At the r2SCAN+U level, NaCe3Br8 (R-3m) shows a theoretical VBM–CBM gap of 0.00 eV. According to HSE06, Cl4 Pb1 Zn1 (#141) has a theoretical VBM–CBM gap of 5.02 eV. At the r2SCAN level, Cr1 Pd6 Ti1 (#123) shows a theoretical VBM–CBM gap of 0.00 eV. According to HSE06, Ba3 O9 Ru2 Y1 (#194) has a theoretical VBM–CBM gap of 1.61 eV. At the HSE06 level, Ca1 Cd1 Cs2 P2 (#115) shows a theoretical VBM–CBM gap of 1.77 eV. At the HSE06 level, F3 In1 Mg1 (#12) shows a theoretical VBM–CBM gap of 2.89 eV. According to HSE06, Ag1 Bi1 O7 P2 (#14) has a theoretical VBM–CBM gap of 4.78 eV. At the HSE06 level, CuGaF5 (Immm) shows a theoretical VBM–CBM gap of 4.72 eV. At the r2SCAN+rVV10 level, Bi1 Pt2 Sr2 (#15) shows a theoretical VBM–CBM gap of 0.00 eV. According to HSE06, F5 Pb1 Pd1 (#15) has a theoretical VBM–CBM gap of 3.04 eV. At the HSE06 level, Ba2 F11 Mn2 (#145) shows a theoretical VBM–CBM gap of 2.84 eV. At the r2SCAN level, TiPdCu4 (F-43m) shows a theoretical VBM–CBM gap of 0.00 eV. According to HSE06, C13H17BrO5S (#4) has a theoretical VBM–CBM gap of 5.12 eV. According to HSE06, Br4 Fe1 Rb1 (#11) has a theoretical VBM–CBM gap of 3.09 eV. At the GW (G0W0@r2SCAN) level, OsPS (P21/c) shows a theoretical VBM–CBM gap of 1.40 eV. At the r2SCAN+U+rVV10 level, Co1 I4 Li2 (#121) shows a theoretical VBM–CBM gap of 2.57 eV. At the HSE06 level, Ag1 Ba1 P1 (#187) shows a theoretical VBM–CBM gap of 0.68 eV. At the HSE06 level, Cl6 Cs2 La1 Na1 (#12) shows a theoretical VBM–CBM gap of 6.55 eV. According to HSE06, C22H30MgN4O12 (#2) has a theoretical VBM–CBM gap of 4.57 eV. According to HSE06, LaGdCu2O2S2 (P4mm) has a theoretical VBM–CBM gap of 2.75 eV. According to HSE06, Sr3RhTi2O9 (P4/mmm) has a theoretical VBM–CBM gap of 0.00 eV. At the HSE06 level, C12H19N3O5 (#5) shows a theoretical VBM–CBM gap of 4.83 eV. At the r2SCAN+rVV10 level, C9H8MnO6 (P21) shows a theoretical VBM–CBM gap of 2.33 eV. According to r2SCAN, Sc2PdAu (P4/mmm) has a theoretical VBM–CBM gap of 0.00 eV. According to HSE06, KLiCd3O4 (Cm) has a theoretical VBM–CBM gap of 2.04 eV. According to HSE06, Cr1 Rb3 S6 Sc2 (#12) has a theoretical VBM–CBM gap of 2.66 eV. According to HSE06, Ag1 F6 Sn1 (#2) has a theoretical VBM–CBM gap of 2.88 eV. At the HSE06 level, Ba4 P2 Pd1 (#122) shows a theoretical VBM–CBM gap of 0.99 eV. According to HSE06, Ac2 Ag1 Ir1 O8 (#2) has a theoretical VBM–CBM gap of 0.97 eV. At the r2SCAN level, Nb1 Pd1 Rh1 Ru1 (#47) shows a theoretical VBM–CBM gap of 0.00 eV. According to r2SCAN, Hf3 Pd1 S6 (#148) has a theoretical VBM–CBM gap of 0.00 eV. According to r2SCAN+U+rVV10, Br9 Cr2 Pb1 Rb3 (#8) has a theoretical VBM–CBM gap of 0.57 eV.